Task: estimate the r²SCAN result for Ca2Mg3ZnIn [P-1, #2].
Answer: density 3.075 g/cm³, mean distance to the nearest neighbour 2.984 Å, lattice constant a 5.981 Å, lattice constant b 7.779 Å, lattice constant c 8.889 Å and mean distance from Zn to its 10 nearest neighbours 3.090 Å

Task: estimate the HSE06 result for the (101) surface of RhIn2 [I4/mcm] (8.6 Å film) (remark: doubtful: it includes the strain energy of another functional's geometry).
Answer: surface energy 0.91 J/m2

Task: estimate the r²SCAN+SOC result for a (1 0 0) slab of Sr2Pd2Ag [P4/mbm, #127] (film 7.4 angstroms in thickness) (remark: doubtful: it includes the strain energy of another functional's geometry).
Answer: surface energy 0.75 J/m2

Q: What does PET-OMat-S (machine-learned potential) give for Nb4WGe3 [I4/mcm]?
A: The volume is 16.6 Å³/atom.

Q: What does r²SCAN give for Al at the Si position (AlSi) in Sc7Si2Te2 [Imm2, #44] (1-in-6 replacement)?
A: The density of states within about 0.4 eV of the Fermi level is 0.897 states/eV per atom.

Task: estimate the LDA result for the (010) surface of V11Cr [Cmmm] (18.8 Å film).
Answer: density of states within about 0.2 eV of the Fermi level 1.626 states/eV per atom

Q: What does GGA-PBEsol give for a (1 0 0) slab of TiW2NbO8 [Cmm2, #35] (film 10.1 angstroms in thickness)?
A: The surface energy is 1.18 J/m2.

Q: What does PET-MAD-S 1.6 (machine-learned potential) give for Sn2Pb3HgSe6 [C2/m, #12] (remark: doubtful: the cell and its end members may not have kept one structure)?
A: The energy of mixing from Sn5HgSe6 and Pb5HgSe6 in the C2/m structure is 3.144 meV/atom.

Task: estimate the MS-B86bl result for Ge at the Ga position (GeGa) (site 3 of 3) in Ga3AlP3As [Pmm2, #25] (1-in-12 replacement).
Answer: calculated widest gap near the Fermi level 1.204 eV and calculated gap between filled and empty levels 0.000 eV

Task: estimate the r²SCAN result for Pt at the Ir position (Pt_Ir) in A15 V3Ir (x_Pt = 25%).
Answer: density of states within about 0.4 eV of the Fermi level 0.837 states/eV per atom

Q: What does rVV10 give for a sheet of CoS2O6F2 [P-3] (2 layers)?
A: The ionization energy is 6.56 eV.

Q: What does HSE12 give for a (11-20) slab of ordered AlAs0.5Sb0.5 [P3m1, #156] (film 8.3 angstroms in thickness)?
A: The calculated band gap is 2.11 eV.

Task: estimate the GGA-PBEsol result for a (0 0 1) slab of Li3Ba2NbN4 [C2/c, #15] (film 14.3 angstroms in thickness).
Answer: surface energy 0.91 J/m2

Task: estimate the GGA-PBEsol result for anti-Ruddlesden–Popper Ca4Bi2O.
Answer: volume 25.8 Å³/atom

Q: What does r²SCAN give for CdGePAs [Cc, #9]?
A: The mean electron effective mass is 0.06 m_e.

Q: What does HSE06 give for I at the Se position (ISe) in ordered YTe0.5Se0.5 [P63/mmc, #194] (1-in-8 replacement)?
A: The density of states within about 0.4 eV of the Fermi level is 0.333 states/eV per atom.

Task: estimate the HSE12s result for Ag at the Cu position (AgCu) in Hf3Cu2Al7 [C2/m, #12] (1-in-6 replacement).
Answer: density of states within about 0.4 eV of the Fermi level 0.300 states/eV per atom

Q: What does HISS give for Zr5FePt2 [Pbam, #55]?
A: The density of states within about 0.4 eV of the Fermi level is 0.567 states/eV per atom.

Task: estimate the HISS result for As at the Al position (AsAl) (3-fold site) in D011 nickel trialuminide (1-in-24 replacement).
Answer: density of states within about 0.4 eV of the Fermi level 0.211 states/eV per atom

Q: What does GGA-PBEsol give for Ga at the Hg position (GaHg) in Cu2HgSiSe2Te2 [Fmm2, #42] (1-in-4 replacement)?
A: The density of states within about 0.4 eV of the Fermi level is 0.107 states/eV per atom.

Task: estimate the r²SCAN+rVV10 result for a neutral Ni vacancy in 2H-AgNiO2 [P63/mmc] (32-atom cell).
Answer: net spin moment of the cell 4.019 μB

Q: What does HSE12 give for a (0 0 1) slab of La2Au4Ag3 [Fmmm, #69] (film 7.2 angstroms in thickness)?
A: The calculated band gap is 0.00 eV.

Q: What does GGA-PBEsol give for BeCdSe2 [Pna21] (remark: without LO-TO splitting)?
A: The highest zone-center phonon frequency is 508 cm-1.

Task: estimate the r²SCAN+SOC result for TiIrRhGa [I-4m2].
Answer: density of states within about 0.4 eV of the Fermi level 0.281 states/eV per atom